Computed values

PBE gives neutral sulfur on the selenium site (S$_{\mathrm{Se}}$) in a sheet of GeSSe (36-atom host supercell) (remark: doubtful) a CBM depth below vacuum of 5.95 eV. r²SCAN predicts that the (100) facet of zirconia in Pca2$_1$, no. 29 (t$_{film}$ = 13.1 Å) has a CBM depth below vacuum of 3.49 eV. When ZrO2 (phase not stated) is measured, the electron affinity is 2.5 eV. PBEsol predicts that a 2D sheet of Hf$_3$Se$_5$S has a CBM depth below vacuum of 5.02 eV. HSE06@PBE predicts that the (010) facet of GeSnO$_4$ in Cmmm, no. 65 (t$_{film}$ = 13.3 Å) has a CBM depth below vacuum of 6.52 eV. HSE06+D3(BJ)-ATM predicts that the (010) facet of TiVO$_4$ in Pmn2$_1$, no. 31 (t$_{film}$ = 3.7 Å) (remark: doubtful: the step to a band edge, which was taken from another method's bands, may not hold here) has a CBM depth below vacuum of 4.24 eV. PW91 gives a slab model of the (110) surface of indium phosphide (thickness of about 8 Å, with substitution of the outermost P by Bi) a CBM depth below vacuum of 3.47 eV. r²SCAN predicts that the (110) facet of rock-salt yttrium nitride (t$_{film}$ = 6.9 Å) has a CBM depth below vacuum of 1.68 eV. HSE06@PBE gives Bi substituting for Sb in a sheet of SnSb2Te4 (1 in 8) a CBM depth below vacuum of 4.13 eV. HSE06 gives the (10-10) surface of wurtzite MgO in P63mc (8.6 Å film) a CBM depth below vacuum of 2.23 eV. Experimentally, MgO (Fm-3m) has an electron affinity of 1 eV. HSE06@PBE gives the (001) facet of magnesium acetylide in I4/mmm, no. 139 (t$_{film}$ = 16.9 Å) a CBM depth below vacuum of 4.38 eV. PBE predicts that the (010) surface of In3P2As in Imm2 (6.4 Å film) has a CBM depth below vacuum of 4.49 eV. r²SCAN+D3(BJ) gives a 2D sheet of Sb$_2$SeTe$_2$ in R3m, no. 160 (1L) (remark: doubtful) a CBM depth below vacuum of 4.03 eV. r²SCAN predicts that a 2D sheet of BiSbSe$_3$ in R3m, no. 160 (1L) (remark: doubtful) has a CBM depth below vacuum of 4.87 eV. PBE0@PBE gives the (010) surface of Ga2AlAs3 in Imm2 (18.1 Å film) a CBM depth below vacuum of 3.62 eV. PBE predicts that the (100) facet of titanium dioxide (anatase) (t$_{film}$ = 7.6 Å) has a CBM depth below vacuum of 4.80 eV. When TiO2 (anatase, I41/amd) is measured, the electron affinity is 4.1 eV (conduction band minimum relative to vacuum). LDA predicts that the (11-20) surface of Zn5S3Se2 in R3m (7.7 Å film) has a CBM depth below vacuum of 3.91 eV. PBEsol+D3(BJ) gives a 2D sheet of Ga$_4$SeS$_3$ in Cm, no. 8 (1L) (remark: doubtful) a CBM depth below vacuum of 3.64 eV. HSE06@PBE predicts that the (10$\bar{1}$0) facet of 2H-silicon carbide in P6$_3$mc, no. 186 (slab thickness 13.3 Å, H-passivated) has a CBM depth below vacuum of 1.96 eV. LDA predicts that the (100) facet of KCdSb in P4/nmm, no. 129 (t$_{film}$ = 11.9 Å) has a CBM depth below vacuum of 3.46 eV. PBE predicts that the (11$\bar{2}$0) facet of In$_2$NP in P3m1, no. 156 (t$_{film}$ = 7.8 Å) has a CBM depth below vacuum of 4.60 eV. MS2 gives the (11$\bar{2}$0) facet of Ga$_3$NAs$_2$ in P3m1, no. 156 (t$_{film}$ = 5.6 Å) a CBM depth below vacuum of 4.44 eV. r²SCAN gives the (100) facet of InGa$_2$Sb$_3$ in I$\bar{4}$m2, no. 119 (t$_{film}$ = 6.6 Å) a CBM depth below vacuum of 4.50 eV. LDA gives the (110) facet of zinc-blende SnGe (slab thickness 8.6 Å, H-passivated) a CBM depth below vacuum of 3.42 eV. PBE+D3(BJ) gives a 2D sheet of HfZrS$_2$Se$_2$ in Cm, no. 8 (2-layer) a CBM depth below vacuum of 5.16 eV.